diamond cubic Si, V$_{\mathrm{Si}}$-Se$_{\mathrm{Si}}$ associate, charge 0, spin 1, about C3v symmetry, nucleus: Si with 3 Si at 2.35 to 2.37 Å, with the most spin, mean of 3 alike
functional: DD-PBE0 on HSE06 geometries
remark: the ground state is unsure
N↑ − N↓ in the atom's Voronoi cell: 0.354 electrons